First-principles data

tetragonal thorium tetrachloride (001) covered by tetragonal iron platinum (001) by r²SCAN+rVV10 with HSE06 band edges (remark: this method failed a lab check: a barrier's change between two metals on one substrate) => electron barrier height 0.90 eV, hole barrier height 4.18 eV